* SnMgN2 [Pna2_1, No. 33]: DFT (r2SCAN) mean atomic volume 13.9 Å³ per atom
* KNa3Ga4Te8 [C2]: r2SCAN+rVV10 mean atomic volume 32.4 Å³ per atom
* GeC11F24 [P1, No. 1], no spin: rev-vdW-DF2 mean atomic volume 13.9 Å³ per atom
* Y2Fe3Si5 [P4/mnc]: DFT (r2SCAN) mean atomic volume 14.6 Å³ per atom
* Eu4Te3 [R-3m, No. 166]: r2SCAN+rVV10 mean atomic volume 36.6 Å³ per atom
* Bi2Ba4Se [I-42d, No. 122]: DFT (r2SCAN) mean atomic volume 41.1 Å³ per atom
* AlSc2SiSe4 [P-3m1, No. 164]: hybrid DFT (HSE06) mean atomic volume 26.0 Å³ per atom
* HgLu2Se2S2 [C2/m, No. 12]: r2SCAN+rVV10 mean atomic volume 25.5 Å³ per atom